First-principles data

| formula | symmetry | system | experiment | functional | remark | result |
|---|---|---|---|---|---|---|
| monoclinic LaWBO6 | P2_1 | - | - | HSE06 | - | calculated E_g^dir 5.79 eV; bandgap calculated with spin–orbit coupling (SOC) 5.43 eV |
| tetragonal PbLa2Te4 (lead lanthanum telluride) | I-42d | - | - | r2SCAN+rVV10 | - | incompressibility 50 GPa |
| monoclinic PbCu2O2 (lead copper oxide) | C2/c | - | - | AMSET without the carriers' screening of phonons (r2SCAN's bands fitted to HSE06's, with spin-orbit coupling) | - | Fröhlich scattering fraction for electrons in the impurity-free crystal at 900 K 98 %; best-to-worst-axis S²σ ratio at 900 K from AMSET, at the electron concentration that maximizes the best-axis S²σ 2.1; (S²σ)_max along the best-performing axis (n-type, T = 900 K, AMSET) 5.9 μW/(cm K²); electrical conductivity σ calculated with AMSET for 10¹⁹ cm⁻³ electron doping at 900 K 18 S/cm; μ_n from AMSET at 900 K and 10¹⁹ electrons/cm³ 11 cm² V⁻¹ s⁻¹ |
| hexagonal Re-Fe compound Re3Fe | P6_3/mmc | - | - | r2SCAN | with spin-orbit coupling | ΔE vs. competing phases 87 meV per atom |
| monoclinic Cu2VO5 (copper vanadium oxide) | P2_1/c | - | - | r2SCAN+U | - | ρ 4.19 g/cm3 |
| cubic SrSm2O4 (strontium samarium oxide) | Fd-3m | - | - | r2SCAN | - | E_f -3.48 eV atom⁻¹ |
| triclinic TaNb2VTe8 (tantalum niobium vanadium telluride) | P-1 | - | - | r2SCAN | the magnetic order is undecided | largest site-resolved magnetic moment 2.13 Bohr magnetons; J_s 0.07 T; magnitude of the spin polarisation P at the Fermi energy 9 %; E(lowest non-FM order) − E(FM) 2 meV per magnetic atom |
| trigonal Co3Al2Si (cobalt aluminum silicide) | P-3m1 | (01-12) surface plane | - | r2SCAN | - | work function φ 4.81 eV |
| tetragonal Cu2ZnO4 (copper zinc oxide) | I4_1/amd | - | - | r2SCAN | - | ρ 5.57 g/cm3; ΔE vs. competing phases 36 meV per atom; atomisation energy per atom 3.84 eV atom⁻¹ |
| monoclinic Sr2Zn2As3 (strontium zinc arsenide) | C2/m | (111) surface plane | - | r2SCAN | - | surface energy per unit area 0.56 J/m² |
| HgIn4As4Se | R3m | - | - | HSE06 | - | calculated E_g^dir 0.30 eV; bandgap calculated with spin–orbit coupling (SOC) 0.17 eV |
| LiNiCoF6 | P42nm | - | - | r2SCAN+U | - | shear modulus G 43 GPa; Young modulus 110 GPa |
| B27 TiSi | - | - | - | r2SCAN | - | current spin polarization P (majority minus minority) 0.00 %; ω_p,min over all directions 2.43 eV; ħω_p (largest principal component) 2.51 eV; ρλ figure of merit 31.6 10⁻¹⁶ Ω m²; ρλ along the best axis 30.0 10⁻¹⁶ Ω m²; resistivity scaling figure of merit ρ_0 × λ (worst axis) 32.4 10⁻¹⁶ Ω m² |
| monoclinic ordered Mg0.8Zn0.2O | C2/m | - | - | r2SCAN | - | net spin moment 0.00 μB per atom |
| hexagonal CaLa4Si3O13 | P6_3 | - | - | r2SCAN with the gap of HSE06, with independent particles | - | k_film(193 nm) 0.01; film n at 193 nm 2.22 |
| tetragonal Nd-Ag-Zn compound NdAg8Zn4 | I4/mmm | (321) surface plane | - | r2SCAN | - | surface energy per unit area 1.09 J/m² |
| rhombohedral MgGa2S4 (magnesium gallium sulfide) | R-3m | (0001) surface plane | - | r2SCAN+rVV10 | - | E_vac − E_VBM 5.77 eV |
| RbAlP | C2/m | (001) surface | - | r2SCAN+rVV10 | - | surface energy per unit area 0.29 J/m² |
| rhombohedral Bi3InS6 (bismuth indium sulfide) | R3m | - | - | AMSET (on HSE06's bands) | - | photodiode electron mobility μ_n 74.6 cm² V⁻¹ s⁻¹; mobility μ_p of holes in the photodiode material 24.7 cm² V⁻¹ s⁻¹ |
| FeSi-type ZrSb | - | - | - | r2SCAN+rVV10 | - | net spin moment 0.00 μB per atom |
| monoclinic CsTlSiSe3 | C2/m | - | - | r2SCAN+rVV10 | - | cell volume per atom 32.6 Å^3/atom |
| Cr2Ta2O11 | R-3m | - | - | r2SCAN | without LO-TO splitting | highest Γ-point phonon frequency 1087 cm^-1 |
| triclinic Ir-Bi compound IrBi2 | P-1 | - | - | r2SCAN+D4 | - | cell volume per atom 26.0 Å^3/atom |
| monoclinic Sc2HfN3 (scandium hafnium nitride) | C2/m | - | - | r2SCAN | - | ρ 7.52 g/cm3; ΔE vs. competing phases -3 meV per atom; atomisation energy per atom 6.96 eV atom⁻¹; electronic density of states at the Fermi level N(E_F) 0.17 per eV per atom |
| 3R graphite (C) | - | - | C (diamond, Fd-3m): shear modulus = 535 GPa (Voigt-Reuss-Hill average), Young's modulus = 1000 GPa (298 K) | r2SCAN+rVV10 | - | shear modulus G 121 GPa; Young modulus 292 GPa |
| orthorhombic V2O5 | Pmmn | - | density = 3.357 g/cm³ (rhombic, 291 K), cohesive energy = 5.56 eV per atom | r2SCAN+rVV10 | - | ρ 3.50 g/cm3; ΔE vs. competing phases 13 meV per atom; atomisation energy per atom 5.94 eV atom⁻¹ |
| orthorhombic SmTmO3 (samarium thulium oxide) | Pnma | - | - | PBE0 | 4f levels left out | calculated band gap 7.06 eV |
| perovskite YCrO3 | - | - | - | r2SCAN+U | - | Λ_50 (r2SCAN+U phonon BTE, 300 K) 64.3 nm; four-phonon contribution to the total scattering rate of heat-carrying phonons at room temperature (BTE, r2SCAN+U) 6.0 % |
| Sr2Au3Bi | Fmmm | - | - | r2SCAN | - | shear modulus G 16 GPa; Young modulus 42 GPa |
| orthorhombic Zr3Co4Ge2Si2 | Immm | - | - | PBEsol | - | E_f -0.84 eV atom⁻¹ |
| tetragonal Ti-Mn-Ga compound TiMnGa2 | P4/mmm | - | - | r2SCAN | - | E_f -0.40 eV atom⁻¹ |
| AgHg2InTe4 | I-42m | (110) surface | - | r2SCAN+rVV10 | - | surface energy per unit area 0.33 J/m² |